DFT results

Within DFT-PBE, Sb (Pm-3m, no. 221) is found to have an average DOS within approximately ±0.4 eV of the Fermi level of 0.486 states/eV per atom. TaHf5CN5 (P3m1, no. 156) was studied in DFT (r2SCAN), where its average DOS within approximately ±0.4 eV of the Fermi level equals 0.259 states/eV per atom. Within LDA+SOC, Lu4PdGe8 (Pmm2, no. 25) (at 5 GPa) is found to have an average DOS within approximately ±0.4 eV of the Fermi level of 0.339 states/eV per atom. B-phase VO2 (keeping the TiO2 lattice) was studied in DFT-PBEsol, where its average DOS within approximately ±0.4 eV of the Fermi level equals 0.444 states/eV per atom, its spin polarisation in the vicinity of the Fermi level equals 91.24 % and its maximum site-projected spin moment equals 1.210 Bohr magnetons.